DFT results

Compound & Space group & Functional & Atomic volume [A^3/atom] \\
\hline
Ba3Hf2O7 & I4/mmm, tetragonal & HSE06 & 16 \\
Cd2Pb2SSe3 & Pm, monoclinic & rev-vdW-DF2 & 26 \\
Cu2NiZn3 & P4/mmm, tetragonal & r2SCAN+SOC & 12 \\
LaMgNiSi2 & I-4m2, tetragonal & LDA & 18 \\